Calculated properties

1. TiW$_{3}$Al$_{2}$C$_{2}$ (titanium tungsten aluminum carbide) (P$\bar{6}$m2): AM05 calculated band gap E$_{g}$ 0.0 eV